Simulation summary

HSE06-D3(BJ)//r2SCAN+rVV10 run on SnF₄ in its bulk form (I4/mmm), etch reaction SnF4(s) + 3 HNMe2(g) → SnF(NMe2)3(g) + 3 HF(g) (remark: only r2SCAN+rVV10 has a lab check's verdict) finished: overall reaction energy, normalized per atom removed = 3.06 eV
RPBE//r2SCAN+rVV10 run on LaCl₃ in its bulk form (P63/m), etch reaction LaCl3(s) + 3 HBr(g) → LaBr3(g) + 3 HCl(g) (remark: only r2SCAN+rVV10 has a lab check's verdict) finished: overall reaction energy, normalized per atom removed = 1.37 eV